DFT results

Within DFT-r2SCAN, a-Zr76Ni24 (remark: a learned potential made the glass) is found to have a density of 6.922 g/cm³, a mean coordination of 12.4, a mean bond length of 3.061 Å and a formation energy of -0.105 eV/atom.
Within DFT-HSE06, non-crystalline Sb24Si11.5Ga10S54.5 (remark: a learned potential made the glass) is found to have a theoretical gap without tail states of 2.27 eV.
Within r2SCAN with HSE06's shift, amorphous Ge21Te50Se29 (remark: a learned potential made the glass) is found to have a refractive index at 1550 nm of 3.777.
Within DFT-r2SCAN, non-crystalline Ge20Te50Se25S5 (remark: a learned potential made the glass) is found to have a static dielectric constant of 17.8.
Within r2SCAN with HSE06's shift, non-crystalline B65N35 (ρ = 2.482 g/cm³) (remark: a learned potential made the glass; this method failed a lab check: refractive index) is found to have a refractive index at 633 nm of 2.573.
non-crystalline Si0.57Y0.3Al0.13O1.298N0.325 was studied in DFT-r2SCAN (remark: a learned potential made the glass), where its static dielectric constant equals 9.79.
a-W74B26 was studied in DFT-r2SCAN (remark: a learned potential made the glass), where its density equals 16.87 g/cm³ and its formation energy equals 0.150 eV/atom.
Within DFT-r2SCAN, a-Co50Fe40Zr10 (remark: a learned potential made the glass) is found to have a density of 8.079 g/cm³, a mean coordination of 12.6, a mean bond length of 2.616 Å and a formation energy of 0.0118 eV/atom.